Cu3NbTe2Se2 in Cmm2, No. 35 / HSE06 with spin-orbit coupling / relative weight of the Rashba component in the HSE06 valence-band-edge spin texture: 93 %